Simulation summary

Formula, Symmetry, Method, "DFT+Hubbard-I bandgap, when zero or bounded by a 4f state [eV]"
SmAu2Ge2, I4/mmm, PBEsol with Hubbard-I f levels, 0.0
UOs2Si2, No. 139, PBEsol with Hubbard-I f levels, 0.0
L21 SmAg2In, -, PBEsol with Hubbard-I f levels, 0.0
rock-salt EuTe, -, PBEsol with Hubbard-I f levels, 1.8
YbCuGe, No. 194, PBEsol with Hubbard-I f levels, 0.0
LaYbSb, No. 139, PBEsol with Hubbard-I f levels, 0.0